Calculated properties

DFT (r2SCAN) predicts that tetragonal PdCu$_6$Au$_6$Zn$_3$ in P4/mmm has an average volume per atom of 14.3 A^3/atom.
r2SCAN+rVV10 predicts that interstitial H in Rh4Sb3Te5 in R3 has a binding energy E$_b$ of one inserted H atom of -0.69 eV, a ΔV$_{rel}$(H_i) of 3.1 Å³ and a M$_{tot}$(host cell + one H atom) − M$_{tot}$(host cell) of 0.00 μB.
DFT (r2SCAN) gives tetragonal CaPt$_2$In$_7$ (105) in I4/mmm a specific surface energy of 0.77 J m-2.
DFT (r2SCAN) gives cubic SrLa$_3$Al$_4$O$_{12}$ in Im$\bar{3}$m an average volume per atom of 10.9 A^3/atom.